{"compound": "La2GeTe", "space_group": "R-3m", "method": "r²SCAN+rVV10", "elastic stiffness constant C11 [GPa]": 101, "elastic stiffness constant C12 [GPa]": 30.4, "elastic stiffness constant C13 [GPa]": 40.8, "elastic stiffness constant C33 [GPa]": 88.1, "elastic stiffness constant C44 [GPa]": 46.9, "elastic stiffness constant C14 [GPa]": 18.2}
{"compound": "PdSn5As4", "space_group": "I4/mmm", "method": "r²SCAN", "mean energy of the filled arsenic 4s states measured from the Fermi level [eV]": -10.77, "number of electrons in occupied 4p states per As atom": 3.6, "mean energy of the filled arsenic 4p states measured from the Fermi level [eV]": -3.23}
{"compound": "YCo2B2 (yttrium cobalt boride)", "space_group": "C2/c", "method": "r²SCAN", "number of electrons in occupied 4d states per Y atom": 2.1, "mean energy of the filled yttrium 4d states measured from the Fermi level [eV]": -2.81, "number of electrons in occupied 3d states per Co atom": 7.8, "mean energy of the filled cobalt 3d states measured from the Fermi level [eV]": -1.99, "number of electrons in occupied 2p states per B atom": 2.6, "mean energy of the filled boron 2p states measured from the Fermi level [eV]": -3.78}
{"compound": "Sc-Ru-Cd compound Sc5Ru4Cd", "space_group": "P4/mmm", "method": "r²SCAN", "number of electrons in occupied 3d states per Sc atom": 1.8, "mean energy of the filled scandium 3d states measured from the Fermi level [eV]": -1.83, "number of electrons in occupied 4d states per Ru atom": 7.6, "mean energy of the filled ruthenium 4d states measured from the Fermi level [eV]": -1.80, "number of electrons in occupied 4d states per Cd atom": 9.9, "mean energy of the filled cadmium 4d states measured from the Fermi level [eV]": -9.08}